Calculated properties

An O atom (bonded to 1 In, 1 Ga and 1 Zn; 3.74 Å from the defect) at an O vacancy (charge +2; the missing O was bonded to 2 In, 1 Ga and 1 Zn; nearest metals Zn at 2.2 Å, In at 2.5 Å, In at 2.6 Å, Ga at 3.0 Å and Ga at 3.3 Å) in amorphous InGaZnO4 of low density (5.53 g/cm³) was studied in HSE06 on r²SCAN geometries (remark: such values missed their lab check; a learned potential made the glass; includes a lasting rearrangement of the glass), where its ¹⁷O quadrupole coupling constant (C_Q) equals 5.86 MHz.